First-principles data

diamond cubic Si (Fd-3m), interstitial Nb, charge +2, spin 3/2, about Td symmetry, nucleus: Si with 4 Si at 2.35 to 2.36 Å, 4.54 Å from the atom with the most spin, mean of 12 alike / hybrid DFT (HSE06) (remark: sensitive to the k-mesh) / atomic spin population (Voronoi partitioning) 0.006 electrons / atomic p spin population ρp (PAW sphere) -0.002 electrons / d contribution to the site's PAW-sphere spin magnetisation 0.002 electrons